Calculations on orthorhombic La<sub>2</sub>WO<sub>6</sub> in No. 19 (for T = 600 K) with DFT (r2SCAN) yield an ω at 50% κ<sub>ph</sub> accumulation of 41 1/cm and an ω at 90% κ<sub>ph</sub> accumulation of 117 1/cm. With r²SCAN+rVV10, we obtain for triclinic PtSe<sub>2</sub>F in No. 2 (for T = 600 K) an ω at 50% κ<sub>ph</sub> accumulation of 44 1/cm and an ω at 90% κ<sub>ph</sub> accumulation of 111 1/cm.